First-principles data

| Compound | Symmetry | System | Functional | E_strained − E_unstrained [meV atom⁻¹] | Mean in-plane stress (negative in compression) [GPa] |
|---|---|---|---|---|---|
| zinc metatitanate | P-1 | +1% isotropic strain within the (001) plane | SevenNet-0 (machine-learned potential) | 1.006 | 1.095 |